Q: What does DFT-PBEsol give for polar orthorhombic (Pca21) Hf0.5Zr0.5O2 with Zn on 3.12% of the cation sites and compensating vacancies on 1.56% of the O sites ((001) film at 0% biaxial strain, one quasi-random Zr16Hf15ZnO63 cell) (remark: not checked against measurements)?
A: The lattice constant a is 5.236 Å, the lattice constant b is 5.033 Å and the lattice constant c is 5.069 Å.

Q: What does DFT (LDA) give for Ga,Sc-codoped polar orthorhombic (Pca2_1) Hf0.5Zr0.5O2 with Ga on 6.25% and Sc on 6.25% of the cation sites and compensating vacancies on 3.12% of the O sites (fully relaxed, single Hf14Zr14Ga2Sc2O62 SQS) (remark: not checked against measurements; a more distorted form of the stress-free polar phase is lower)?
A: The lattice constant a is 5.182 Å, the lattice constant b is 4.993 Å and the lattice constant c is 5.014 Å.

Task: estimate the r²SCAN+rVV10 result for Mg-doped zinc-blende ZnO (75% of cations replaced) (fully relaxed, single Mg36Zn12O48 SQS) (remark: not checked against measurements).
Answer: lattice constant a 4.548 Å

Task: estimate the DFT (LDA) result for wurtzite AlN co-doped with Zn (16.7% of cation sites) and Hf (16.7% of cation sites) ((0001) film, biaxial strain ε = -1%, one quasi-random cation arrangement in an Al32Zn8Hf8N48 cell) (remark: not checked against measurements).
Answer: lattice constant a 3.161 Å and lattice constant c 5.058 Å

Q: What does DFT (LDA) give for wurtzite GaN co-doped with Ca (8.33% of cation sites) and Si (8.33% of cation sites) (fully relaxed, single Ga40Ca4Si4N48 SQS) (remark: not checked against measurements)?
A: The lattice constant a is 3.176 Å and the lattice constant c is 5.173 Å.

In the lab, LiInSn (F-43m) shows a = 6.676 Å (MgAgAs type).
Task: estimate the DFT-r2SCAN result for half-Heusler LiInSn (F-43m).
Answer: lattice constant a 6.713 Å

Q: What does DFT-HSE06 give for wurtzite Zn0.67Mg0.33O with Na on 4.17% of the cation sites and compensating vacancies on 2.08% of the O sites (fully relaxed, single Zn30Mg16Na2O47 SQS) (remark: not checked against measurements)?
A: The lattice constant a is 3.276 Å and the lattice constant c is 5.191 Å.

Q: What does DFT-r2SCAN give for h-BN-like GaN with 8.33% La substitution on the cation sublattice, layers constrained to be planar (0% biaxial strain relative to the wurtzite phase's (0001) plane, one Ga44La4N48 SQS cell) (remark: not checked against measurements)?
A: The lattice constant a is 3.256 Å and the lattice constant c is 5.475 Å.

Q: What does DFT-HSE06 give for wurtzite AlN with Zn on 25% of the cation sites and Sn on 25% of the cation sites (stress-free, one quasi-random Al24Zn12Sn12N48 cell) (remark: not checked against measurements)?
A: The lattice constant a is 3.241 Å and the lattice constant c is 5.220 Å.

When ScTe (P63/mmc) is measured, a = 4.12, c = 6.748 Å (NiAs type, 298 K).
Q: What does DFT-PBEsol give for NiAs-type scandium monotelluride (P63/mmc) (remark: without dispersion, so weakly bound layers or chains may lie too far apart)?
A: The lattice constant a is 4.039 Å and the lattice constant c is 6.951 Å.

Q: What does DFT-PBEsol give for Ruddlesden-Popper Sr3Ti2O7 with 2 Sr replaced by Ba per 2 formula units (lowest arrangement found, stress-free, space group I4/mmm, the ideal Ruddlesden-Popper cell's axes a ≤ b) (remark: not checked against measurements)?
A: The lattice constant a is 3.925 Å, the lattice constant b is 3.925 Å, the lattice constant c is 20.386 Å, the volume per formula unit is 157.02 Å³ and the mean bond angle at the anions that join octahedra is 179.5 degrees.

Q: What does DFT-r2SCAN give for wurtzite AlN co-doped with Zn (16.7% of cation sites) and Si (16.7% of cation sites) ((0001) film, biaxial strain ε = +1%, one quasi-random cation arrangement in an Al32Zn8Si8N48 cell) (remark: not checked against measurements)?
A: The lattice constant a is 3.134 Å and the lattice constant c is 4.978 Å.